Within r2SCAN meta-GGA, a neutral chlorine vacancy defect (Vac_Cl) (site 1 of 2) in lithium silver lead chloride (LiAgPb2Cl6) (space group #146) (periodic cell with 40 atoms) is found to have a net spin moment of the cell of 1 μB and a largest spin moment on one atom of 0.190 μB.